r2SCAN+rVV10 predicts that AlIn₃Sb₄ (P-43m) has a calculated electronic band gap of 0.00 eV.
DFT (PBEsol) predicts that A15 SnMo₃ has a calculated electronic band gap of 0.00 eV.
r2SCAN+D4 gives Bi₂SeS₂ (R-3m) a calculated electronic band gap of 1.14 eV.
DFT (PBEsol) predicts that TiHfN (P3m1) has a calculated electronic band gap of 0.00 eV.
hybrid DFT (HSE06) predicts that BeZnSe₂ (I-42d) has a calculated electronic band gap of 3.60 eV.
When (In0.25Ga0.75)2O3 (alloy) is measured, the band gap is 4.55 eV (PLD film). hybrid DFT (HSE06) predicts that Ga₃InO₆ (R3) has a calculated electronic band gap of 3.94 eV.
In experiments on In2BaSb4 (Pnma), the band gap is 0.1 eV (approximate). hybrid DFT (HSE06) predicts that In₂BaSb₄ (Pnma) has a calculated electronic band gap of 0.56 eV.
hybrid DFT (HSE06) gives Ba2MgO3 (C2/c) a calculated electronic band gap of 5.08 eV.